gas-phase reaction AsMe2I → AsMe2 + I by PBE0-D3(BJ) -> reactant As-I distance to the leaving group 2.568 Å, Wiberg-Mayer bond order to the leaving group (total) 0.94, relaxed force constant of the dissociating bond 153 N/m, q_Bader(leaving ligand) in the reactant -0.31 e, D_e to unrelaxed fragments 260 kJ mol⁻¹